DFT results

Calculations on an isolated pair of neutral Mg and As atoms (lowest electronic state found, relative to the separate atoms) with scalar-relativistic Hartree-Fock (remark: not checked against measurements) yield an interaction potential at an internuclear distance of 1.8 Å of 4.649 eV, an interaction potential at an internuclear distance of 2 Å of 2.034 eV, an interaction potential at an internuclear distance of 2.2 Å of 0.594 eV and an interaction potential at an internuclear distance of 2.4 Å of -0.014 eV.
With scalar-relativistic Hartree-Fock, we obtain for an isolated pair of neutral Co and Tl atoms (lowest electronic state found, relative to the separate atoms) (remark: not checked against measurements; lacks spin-orbit coupling, which matters here) an interaction potential at an internuclear distance of 1.6 Å of 17.54 eV, an interaction potential at an internuclear distance of 1.8 Å of 8.363 eV, an interaction potential at an internuclear distance of 2 Å of 4.051 eV, an interaction potential at an internuclear distance of 2.2 Å of 1.854 eV and an interaction potential at an internuclear distance of 2.4 Å of 0.798 eV.
With scalar-relativistic ωB97M-V, we obtain for the arsenic–barium neutral-atom pair in isolation (lowest electronic state found, relative to the separated-atom limit) (remark: not checked against measurements) an interaction potential at an internuclear distance of 0.7 Å of 887.7 eV, an interaction potential at an internuclear distance of 0.8 Å of 537.6 eV, an interaction potential at an internuclear distance of 0.9 Å of 336.0 eV, an interaction potential at an internuclear distance of 1 Å of 219.4 eV, an interaction potential at an internuclear distance of 1.1 Å of 147.9 eV and an interaction potential at an internuclear distance of 1.2 Å of 101.0 eV.
With scalar-relativistic r2SCAN, we obtain for the zinc–lanthanum neutral-atom pair in isolation (lowest electronic state found, relative to the separated-atom limit) (remark: not checked against measurements) an interaction potential at an internuclear distance of 0.7 Å of 768.8 eV, an interaction potential at an internuclear distance of 0.8 Å of 456.3 eV and an interaction potential at an internuclear distance of 0.9 Å of 274.3 eV.
Calculations on the oxygen–magnesium neutral-atom pair in isolation (lowest electronic state found, relative to the separated-atom limit) with scalar-relativistic MP2 (remark: not checked against measurements) yield an interaction potential at an internuclear distance of 0.07 Å of 12396.3 eV, an interaction potential at an internuclear distance of 0.1 Å of 7349.0 eV, an interaction potential at an internuclear distance of 0.125 Å of 5157.2 eV, an interaction potential at an internuclear distance of 0.15 Å of 3806.2 eV, an interaction potential at an internuclear distance of 0.2 Å of 2303.3 eV and an interaction potential at an internuclear distance of 0.25 Å of 1509.0 eV.
Calculations on the manganese–barium neutral-atom pair in isolation (lowest electronic state found, relative to the separated-atom limit) with scalar-relativistic r2SCAN (remark: not checked against measurements) yield an interaction potential at an internuclear distance of 1.3 Å of 39.17 eV, an interaction potential at an internuclear distance of 1.4 Å of 24.93 eV, an interaction potential at an internuclear distance of 1.5 Å of 15.79 eV, an interaction potential at an internuclear distance of 1.6 Å of 9.971 eV, an interaction potential at an internuclear distance of 1.8 Å of 3.708 eV and an interaction potential at an internuclear distance of 2 Å of 1.163 eV.
Calculations on an isolated pair of neutral V and Ir atoms (lowest electronic state found, relative to the separate atoms) with scalar-relativistic PBE0 (remark: not checked against measurements; lacks spin-orbit coupling, which matters here) yield an interaction potential at an internuclear distance of 1 Å of 132.7 eV, an interaction potential at an internuclear distance of 1.1 Å of 78.27 eV, an interaction potential at an internuclear distance of 1.2 Å of 44.95 eV, an interaction potential at an internuclear distance of 1.3 Å of 24.44 eV, an interaction potential at an internuclear distance of 1.4 Å of 12.14 eV and an interaction potential at an internuclear distance of 1.5 Å of 4.889 eV.
Calculations on the fluorine–iridium neutral-atom pair in isolation (lowest electronic state found, relative to the separated-atom limit) with scalar-relativistic MP2 (remark: not checked against measurements; lacks spin-orbit coupling, which matters here) yield an interaction potential at an internuclear distance of 0.8 Å of 174.2 eV, an interaction potential at an internuclear distance of 0.9 Å of 102.5 eV, an interaction potential at an internuclear distance of 1 Å of 59.92 eV, an interaction potential at an internuclear distance of 1.1 Å of 33.63 eV, an interaction potential at an internuclear distance of 1.2 Å of 17.34 eV and an interaction potential at an internuclear distance of 1.3 Å of 7.476 eV.
With scalar-relativistic MP2, we obtain for an isolated pair of neutral S and Re atoms (lowest electronic state found, relative to the separate atoms) (remark: not checked against measurements) an interaction potential at an internuclear distance of 0.9 Å of 200.8 eV.
With scalar-relativistic PBE0, we obtain for the rubidium–antimony neutral-atom pair in isolation (lowest electronic state found, relative to the separated-atom limit) (remark: not checked against measurements) an interaction potential at an internuclear distance of 0.3 Å of 11071.5 eV, an interaction potential at an internuclear distance of 0.35 Å of 7581.9 eV, an interaction potential at an internuclear distance of 0.4 Å of 5277.5 eV, an interaction potential at an internuclear distance of 0.45 Å of 3737.0 eV, an interaction potential at an internuclear distance of 0.5 Å of 2737.9 eV and an interaction potential at an internuclear distance of 0.6 Å of 1582.5 eV.
Calculations on the phosphorus–tellurium neutral-atom pair in isolation (lowest electronic state found, relative to the separated-atom limit) with scalar-relativistic ωB97M-V (remark: not checked against measurements) yield an interaction potential at an internuclear distance of 0.6 Å of 858.2 eV, an interaction potential at an internuclear distance of 0.7 Å of 518.8 eV, an interaction potential at an internuclear distance of 0.8 Å of 318.1 eV, an interaction potential at an internuclear distance of 0.9 Å of 202.7 eV, an interaction potential at an internuclear distance of 1 Å of 134.0 eV and an interaction potential at an internuclear distance of 1.1 Å of 90.62 eV.
With scalar-relativistic r2SCAN, we obtain for the molybdenum–xenon neutral-atom pair in isolation (lowest electronic state found, relative to the separated-atom limit) (remark: not checked against measurements) an interaction potential at an internuclear distance of 2.4 Å of 1.673 eV, an interaction potential at an internuclear distance of 2.6 Å of 0.804 eV, an interaction potential at an internuclear distance of 2.8 Å of 0.382 eV, an interaction potential at an internuclear distance of 3 Å of 0.173 eV, an interaction potential at an internuclear distance of 3.25 Å of 0.053 eV and an interaction potential at an internuclear distance of 3.5 Å of 0.003 eV.
With scalar-relativistic ωB97M-V, we obtain for an isolated pair of neutral Kr and Zr atoms (lowest electronic state found, relative to the separate atoms) (remark: not checked against measurements) an interaction potential at an internuclear distance of 0.7 Å of 709.1 eV, an interaction potential at an internuclear distance of 0.8 Å of 447.8 eV, an interaction potential at an internuclear distance of 0.9 Å of 294.3 eV, an interaction potential at an internuclear distance of 1 Å of 196.8 eV, an interaction potential at an internuclear distance of 1.1 Å of 133.8 eV and an interaction potential at an internuclear distance of 1.2 Å of 92.15 eV.
With scalar-relativistic ωB97M-V, we obtain for the phosphorus–copper neutral-atom pair in isolation (lowest electronic state found, relative to the separated-atom limit) (remark: not checked against measurements) an interaction potential at an internuclear distance of 1.8 Å of -1.371 eV and an interaction potential at an internuclear distance of 2 Å of -2.184 eV.
Calculations on the oxygen–rubidium neutral-atom pair in isolation (lowest electronic state found, relative to the separated-atom limit) with scalar-relativistic MP2 (remark: not checked against measurements) yield an interaction potential at an internuclear distance of 1 Å of 43.77 eV, an interaction potential at an internuclear distance of 1.1 Å of 25.66 eV, an interaction potential at an internuclear distance of 1.2 Å of 15.10 eV, an interaction potential at an internuclear distance of 1.3 Å of 8.802 eV, an interaction potential at an internuclear distance of 1.4 Å of 4.907 eV and an interaction potential at an internuclear distance of 1.5 Å of 2.384 eV.
Calculations on the chromium–rhenium neutral-atom pair in isolation (lowest electronic state found, relative to the separated-atom limit) with scalar-relativistic ωB97M-V (remark: not checked against measurements; lacks spin-orbit coupling, which matters here) yield an interaction potential at an internuclear distance of 1.6 Å of 3.436 eV, an interaction potential at an internuclear distance of 1.8 Å of 0.730 eV and an interaction potential at an internuclear distance of 2 Å of -0.269 eV.
Calculations on the potassium–iron neutral-atom pair in isolation (lowest electronic state found, relative to the separated-atom limit) with scalar-relativistic CCSD(T) (remark: not checked against measurements) yield an interaction potential at an internuclear distance of 0.5 Å of 953.0 eV, an interaction potential at an internuclear distance of 0.6 Å of 530.8 eV, an interaction potential at an internuclear distance of 0.7 Å of 289.4 eV, an interaction potential at an internuclear distance of 0.8 Å of 167.6 eV, an interaction potential at an internuclear distance of 0.9 Å of 104.0 eV and an interaction potential at an internuclear distance of 1 Å of 67.63 eV.
With scalar-relativistic LDA, we obtain for the hafnium–tantalum neutral-atom pair in isolation (lowest electronic state found, relative to the separated-atom limit) (remark: not checked against measurements) an interaction potential at an internuclear distance of 0.9 Å of 427.5 eV and an interaction potential at an internuclear distance of 1 Å of 250.9 eV.
Calculations on the chromium–bromine neutral-atom pair in isolation (lowest electronic state found, relative to the separated-atom limit) with scalar-relativistic ωB97M-V (remark: not checked against measurements) yield an interaction potential at an internuclear distance of 0.6 Å of 785.9 eV, an interaction potential at an internuclear distance of 0.7 Å of 477.1 eV, an interaction potential at an internuclear distance of 0.8 Å of 295.2 eV, an interaction potential at an internuclear distance of 0.9 Å of 183.2 eV, an interaction potential at an internuclear distance of 1 Å of 115.8 eV and an interaction potential at an internuclear distance of 1.1 Å of 74.22 eV.
Calculations on the silicon–phosphorus neutral-atom pair in isolation (lowest electronic state found, relative to the separated-atom limit) with scalar-relativistic r2SCAN (remark: not checked against measurements) yield an interaction potential at an internuclear distance of 0.4 Å of 1031.2 eV, an interaction potential at an internuclear distance of 0.45 Å of 779.1 eV, an interaction potential at an internuclear distance of 0.5 Å of 573.8 eV, an interaction potential at an internuclear distance of 0.6 Å of 324.8 eV, an interaction potential at an internuclear distance of 0.7 Å of 196.3 eV and an interaction potential at an internuclear distance of 0.8 Å of 125.4 eV.
With scalar-relativistic ωB97M-V, we obtain for the cobalt–lead neutral-atom pair in isolation (lowest electronic state found, relative to the separated-atom limit) (remark: not checked against measurements; lacks spin-orbit coupling, which matters here) an interaction potential at an internuclear distance of 1.6 Å of 13.69 eV, an interaction potential at an internuclear distance of 1.8 Å of 4.539 eV, an interaction potential at an internuclear distance of 2 Å of 0.729 eV and an interaction potential at an internuclear distance of 2.2 Å of -0.734 eV.
With scalar-relativistic CCSD(T), we obtain for the copper–zirconium neutral-atom pair in isolation (lowest electronic state found, relative to the separated-atom limit) (remark: not checked against measurements) an interaction potential at an internuclear distance of 0.35 Å of 5045.6 eV, an interaction potential at an internuclear distance of 0.4 Å of 3519.6 eV, an interaction potential at an internuclear distance of 0.45 Å of 2506.0 eV, an interaction potential at an internuclear distance of 0.5 Å of 1830.8 eV, an interaction potential at an internuclear distance of 0.6 Å of 1022.7 eV and an interaction potential at an internuclear distance of 0.7 Å of 552.4 eV.
With scalar-relativistic MP2, we obtain for an isolated pair of neutral Rb and Nb atoms (lowest electronic state found, relative to the separate atoms) (remark: not checked against measurements) an interaction potential at an internuclear distance of 0.4 Å of 4436.7 eV, an interaction potential at an internuclear distance of 0.45 Å of 3236.0 eV, an interaction potential at an internuclear distance of 0.5 Å of 2313.8 eV, an interaction potential at an internuclear distance of 0.6 Å of 1255.9 eV, an interaction potential at an internuclear distance of 0.7 Å of 748.0 eV and an interaction potential at an internuclear distance of 0.8 Å of 473.2 eV.
With scalar-relativistic Hartree-Fock, we obtain for the oxygen–neon neutral-atom pair in isolation (lowest electronic state found, relative to the separated-atom limit) (remark: not checked against measurements) an interaction potential at an internuclear distance of 0.7 Å of 67.59 eV, an interaction potential at an internuclear distance of 0.8 Å of 39.47 eV, an interaction potential at an internuclear distance of 0.9 Å of 24.26 eV, an interaction potential at an internuclear distance of 1 Å of 15.88 eV, an interaction potential at an internuclear distance of 1.1 Å of 11.11 eV and an interaction potential at an internuclear distance of 1.2 Å of 8.290 eV.
With scalar-relativistic PBE0, we obtain for the antimony–barium neutral-atom pair in isolation (lowest electronic state found, relative to the separated-atom limit) (remark: not checked against measurements) an interaction potential at an internuclear distance of 1.4 Å of 73.75 eV, an interaction potential at an internuclear distance of 1.5 Å of 51.92 eV, an interaction potential at an internuclear distance of 1.6 Å of 36.24 eV, an interaction potential at an internuclear distance of 1.8 Å of 17.19 eV, an interaction potential at an internuclear distance of 2 Å of 7.600 eV and an interaction potential at an internuclear distance of 2.2 Å of 2.540 eV.
Calculations on the germanium–rhodium neutral-atom pair in isolation (lowest electronic state found, relative to the separated-atom limit) with scalar-relativistic Hartree-Fock (remark: not checked against measurements) yield an interaction potential at an internuclear distance of 0.7 Å of 656.3 eV, an interaction potential at an internuclear distance of 0.8 Å of 400.7 eV, an interaction potential at an internuclear distance of 0.9 Å of 252.3 eV, an interaction potential at an internuclear distance of 1 Å of 160.6 eV, an interaction potential at an internuclear distance of 1.1 Å of 102.8 eV and an interaction potential at an internuclear distance of 1.2 Å of 64.39 eV.
Calculations on the technetium–platinum neutral-atom pair in isolation (lowest electronic state found, relative to the separated-atom limit) with scalar-relativistic Hartree-Fock (remark: not checked against measurements; lacks spin-orbit coupling, which matters here) yield an interaction potential at an internuclear distance of 1.1 Å of 154.2 eV, an interaction potential at an internuclear distance of 1.2 Å of 95.93 eV, an interaction potential at an internuclear distance of 1.3 Å of 60.03 eV, an interaction potential at an internuclear distance of 1.4 Å of 38.03 eV, an interaction potential at an internuclear distance of 1.5 Å of 24.65 eV and an interaction potential at an internuclear distance of 1.6 Å of 16.57 eV.
With scalar-relativistic LDA, we obtain for the yttrium–barium neutral-atom pair in isolation (lowest electronic state found, relative to the separated-atom limit) (remark: not checked against measurements) an interaction potential at an internuclear distance of 1.4 Å of 60.88 eV, an interaction potential at an internuclear distance of 1.5 Å of 41.91 eV, an interaction potential at an internuclear distance of 1.6 Å of 28.81 eV, an interaction potential at an internuclear distance of 1.8 Å of 13.11 eV, an interaction potential at an internuclear distance of 2 Å of 5.504 eV and an interaction potential at an internuclear distance of 2.2 Å of 1.828 eV.
Calculations on the strontium–cadmium neutral-atom pair in isolation (lowest electronic state found, relative to the separated-atom limit) with scalar-relativistic LDA (remark: not checked against measurements) yield an interaction potential at an internuclear distance of 3.5 Å of -0.242 eV.
With scalar-relativistic MP2, we obtain for the gallium–lutetium neutral-atom pair in isolation (lowest electronic state found, relative to the separated-atom limit) (remark: not checked against measurements; less sure, as one determinant describes the pair poorly) an interaction potential at an internuclear distance of 1.8 Å of 5.498 eV.
With scalar-relativistic ωB97M-V, we obtain for an isolated pair of neutral Al and Cu atoms (lowest electronic state found, relative to the separate atoms) (remark: not checked against measurements) an interaction potential at an internuclear distance of 1.1 Å of 34.03 eV, an interaction potential at an internuclear distance of 1.2 Å of 21.62 eV, an interaction potential at an internuclear distance of 1.3 Å of 13.84 eV, an interaction potential at an internuclear distance of 1.4 Å of 8.575 eV, an interaction potential at an internuclear distance of 1.5 Å of 4.977 eV and an interaction potential at an internuclear distance of 1.6 Å of 2.495 eV.
With scalar-relativistic r2SCAN, we obtain for the technetium–antimony neutral-atom pair in isolation (lowest electronic state found, relative to the separated-atom limit) (remark: not checked against measurements) an interaction potential at an internuclear distance of 0.8 Å of 613.6 eV, an interaction potential at an internuclear distance of 0.9 Å of 384.6 eV and an interaction potential at an internuclear distance of 1 Å of 249.9 eV.